Simulation summary

compound	symmetry	theory	excess enthalpy over a mechanical mixture of P321 Ca<sub>3</sub>Ga<sub>3</sub>Si<sub>2</sub>TaO<sub>14</sub> and P321 Ca<sub>3</sub>Al<sub>3</sub>Si<sub>2</sub>TaO<sub>14</sub> [meV/atom]
Ca<sub>3</sub>AlGa<sub>2</sub>Si<sub>2</sub>TaO<sub>14</sub>	No. 5	BEEF-vdW	0.444